Calculated properties

| formula | symmetry | case | theory | result |
|---|---|---|---|---|
| ZnNiO2 | R-3m | (10-11) surface, ending in half a plane of Zn over O | r2SCAN+U | magnetic moment within the atomic spheres of the uppermost Ni atoms 1.64 Bohr magnetons |
| (110)-oriented triclinic F6NbV surface | P-1, triclinic | F-terminated, with F and F beneath | r2SCAN+U | magnetic moment within the atomic spheres of the uppermost V atoms 2.22 Bohr magnetons; magnetic moment within the atomic spheres of the uppermost Nb atoms 0.46 Bohr magnetons |